PBE gives NbN-gated GaN with a 12-monolayer nitride barrier (layer sequence 7×Al, 1×In, 4×Al) and In in channel monolayer 3 at strain ε = +0% (remark: planes in order from the GaN) a sheet density of 15.0 10¹²/cm², a minimum rumpling of a nitride plane of 0.57 angstrom, a depth of the two-dimensional electron gas of 5.91 angstrom and a subband spacing of 0.817 eV.